First-principles data

HSE06 gives L12 VIr₃(311) surface (4.6 Å thick film) (remark: doubtful: it includes the strain energy of another functional's geometry) a surface energy of 3.40 J/m².